Calculated properties

## B2 cobalt aluminide [Pm-3m, #221]
DFT (PBEsol) results
density of states within about 0.2 eV of the Fermi level: 0.424 states/eV per atom
mean Fermi velocity: 3.221 10⁵ m/s
Drude plasma energy (mean over directions): 4.044 eV
resistivity times mean free path, ρλ (mean over directions): 16.92 10⁻¹⁶ Ω m²

## LaYCu2Sb4 [P4mm, #99], ε_[100] = +1.2%, uniaxial
DFT (r2SCAN) results
density of states within about 0.2 eV of the Fermi level: 0.306 states/eV per atom
energy relative to the unstrained cell: 1.073 meV/atom
uniaxial stress, positive in tension: 1.135 GPa

## WMoSe6 [P4/mmm, #123]
DFT (LDA) results
density of states within about 0.2 eV of the Fermi level: 0.788 states/eV per atom

## Ti4Fe2O [C2/m, #12]
DFT (r2SCAN) results
remark: doubtful
density of states within about 0.2 eV of the Fermi level: 0.818 states/eV per atom

## PdAu2Bi [P3m1, #156], under 8 GPa
DFT (LDA) results
density of states within about 0.2 eV of the Fermi level: 0.343 states/eV per atom

## BaFe2PAs [I4mm, #107], uniaxial [110] strain of +3.6%, laterally clamped
DFT (PBEsol) results
density of states within about 0.2 eV of the Fermi level: 0.563 states/eV per atom
energy relative to the unstrained cell: 13.68 meV/atom
uniaxial stress, positive in tension: 6.581 GPa

## Hg2SeTe [C2/m, #12], using the Pb2SeTe cell parameters
DFT (LDA) results
density of states within about 0.2 eV of the Fermi level: 0.218 states/eV per atom

## TiTa [Cmmm, #65], uniaxial [100] strain of +2.4%, laterally clamped
DFT (PBEsol) results
density of states within about 0.2 eV of the Fermi level: 1.890 states/eV per atom
mean Fermi velocity: 3.363 10⁵ m/s

## ScZnTlC2 [P-4m2, #115], under 5 GPa
DFT (PBE) results
remark: doubtful
density of states within about 0.2 eV of the Fermi level: 0.167 states/eV per atom

## Hg2SbI [P3m1, #156], using the Hg2AsI cell parameters
DFT (r2SCAN) results
density of states within about 0.2 eV of the Fermi level: 0.355 states/eV per atom
mean Fermi velocity: 7.636 10⁵ m/s

## IrRhAl2 [P4/mmm, #123], +2% (001) biaxial strain
revTPSS results
density of states within about 0.2 eV of the Fermi level: 0.312 states/eV per atom
mean Fermi velocity: 4.083 10⁵ m/s
energy relative to the unstrained cell: 12.70 meV/atom
mean in-plane stress, positive in tension: 7.552 GPa

## YHfCoNi [Pmc21, #26], ε_[100] = +2.4%, uniaxial
DFT (PBE) results
density of states within about 0.2 eV of the Fermi level: 0.743 states/eV per atom
energy relative to the unstrained cell: 1.382 meV/atom
uniaxial stress, positive in tension: 1.214 GPa